DFT results

At the HSE06 ΔSCF on r2SCAN geometries level, an O atom (neighbours Ga at 1.85 Å (which has 4 O), Ga at 1.86 Å (3 O), Ga at 1.95 Å (5 O); 2.91 Å from the defect) at an O vacancy holding one H (charge +1; as H on metal; the missing O was bonded to 3 Ga; nearest metals Ga at 1.7 Å, Ga at 2.5 Å, Ga at 2.6 Å, Ga at 3.6 Å and Ga at 3.6 Å) in amorphous Ga2O3 (remark: not checked against measurements; a learned potential made the glass; includes a lasting rearrangement of the glass; without the cell's charged background, about 0.2 eV higher per unit of positive charge) shows a core-electron binding energy shift ΔCEBE of O 1s from the O mean in the defect-free film of 0.32 eV.